SiH2Cl2 adsorbed on Ru/Si-terminated CsCl-type RuSi(110) precovered with 12.3 F per nm² (0.97 nm² cell) was studied in rev-vdW-DF2 (remark: the surface itself rearranges; the layer rearranges into a lower form than its reference; an adsorbed state may be short-lived; it may split as it lands; the layer has a lower arrangement that the search missed; may include a further rebuilding of the surface), where its shortest interfacial Si–Ru bond, adsorbate Si to surface Ru equals 2.45 Å, its shortest interfacial H–Ru bond, adsorbate H to surface Ru equals 1.68 Å, its adsorbate Cl–Si bond length equals 2.05 Å and its longest silicon-hydrogen bond length in the adsorbate equals 1.81 Å.